DFT results

NO adsorbed on a (111) iridium surface already carrying 1.9 ethylcyclopentadienyl ligands per square nanometer, 1.61 nm² cell by rev-vdW-DF2 (remark: the layer rearranges into a lower form than its reference) → Bader charge on the adsorbate (net) -0.66 e, adsorption-induced work function change 0.16 eV, highest adsorbate normal-mode frequency (harmonic approximation) 1355 cm^-1
La(iPrCp)3 adsorbed on α-cristobalite SiO2(101) with 4.9 single silanols per nm², coverage 0.61 per nm², intact by r2SCAN+rVV10 → Bader charge on the adsorbate (net, positive for electron loss) 0.07 e, vacuum level shift ΔE_vac due to adsorption -0.10 eV
AlHCp adsorbed on Al/Cu-terminated θ-CuAl2(101) by rev-vdW-DF2 (remark: some starts fell apart, so it may be short-lived) → Bader charge on the adsorbate (net) 0.07 e, work-function difference between the surface with and without the adsorbate, one adsorbate per 1.41 nm² -0.50 eV, highest adsorbate normal-mode frequency (harmonic approximation) 3154 cm^-1
HCO on Cl-precovered Ru(0001) (5.9 Cl/nm²), 1.02 nm² cell by rev-vdW-DF2 → Bader charge on the adsorbate (net) -0.50 e, adsorption-induced work function change 0.07 eV, highest adsorbate normal-mode frequency (harmonic approximation) 2874 cm^-1